{"compound": "InAsSe", "space_group": "#62", "method": "rev-vdW-DF2", "ΔE_f [eV atom⁻¹]": -0.3}
{"compound": "SnGeSe2", "space_group": "#160", "method": "DFT-r2SCAN", "shear modulus [GPa]": 18, "Young's modulus E [GPa]": 46}
{"compound": "MgZn3Sb4", "space_group": "P21", "method": "r2SCAN+rVV10", "magnetic moment [μ_B/atom]": 0.0}
{"compound": "Ca3N2", "space_group": "#12", "method": "DFT-r2SCAN", "density ρ [g/cm^3]": 2.88, "decomposition energy ΔE_d (compound minus competing phases) [meV per atom]": 39, "atomisation energy per atom [eV atom⁻¹]": 4.08, "measured": "Ca3N2 (Ia-3): density = 2.6 g/cm³ (298 K)"}
{"compound": "(211) Mo2WSb4AsTe2 surface", "space_group": "#139", "method": "r2SCAN+rVV10", "surface energy σ [J/m²]": 1.3}
{"compound": "(10-12) GeSi7C8 surface", "space_group": "#186", "method": "DFT-r2SCAN", "remark": "may be polar", "surface energy σ [J/m²]": 3.3}
{"compound": "Sn2Rh3TiZr2Li3Ge", "space_group": "#129", "method": "r2SCAN+rVV10", "magnetic moment [μ_B/atom]": 0.0}
{"compound": "HfSn2S4", "space_group": "Pnma", "system": "(100) surface", "method": "r2SCAN+rVV10", "surface energy σ [J/m²]": 0.4}
{"compound": "(010) Cu4BaTlSe4 surface", "space_group": "#65", "method": "DFT-r2SCAN", "surface energy σ [J/m²]": 0.4}
{"compound": "MgZn2As2", "space_group": "P-3m1", "method": "HSE06 with spin-orbit coupling where it matters, at 300 K", "valence-band DOS effective mass m_d* from HSE06 [m_0]": 0.65}
{"compound": "Ta7YO19", "space_group": "#188", "method": "DFT-r2SCAN", "ΔE_f [eV atom⁻¹]": -3.2}
{"compound": "Zr3Ba4O10", "space_group": "#139", "method": "DFT-r2SCAN", "shear modulus [GPa]": 77, "Young's modulus E [GPa]": 195}
{"compound": "LuOBr", "space_group": "#129", "method": "r2SCAN+rVV10", "shear modulus [GPa]": 29.7, "Young's modulus E [GPa]": 72.5}
{"compound": "YGaAlN3", "space_group": "Cc", "method": "DFT-r2SCAN", "shear modulus [GPa]": 73, "Young's modulus E [GPa]": 191}
{"compound": "SrGe2As2", "space_group": "#105", "system": "temperature: 300, bands: hse06, carriers: holes, doping: 19", "method": "strained cells' stresses (r2SCAN)", "longitudinal modulus used as AMSET input [GPa]": 89}
{"compound": "Cu3Ni", "space_group": "#221", "method": "DFT-r2SCAN", "shear modulus [GPa]": 59, "Young's modulus E [GPa]": 159}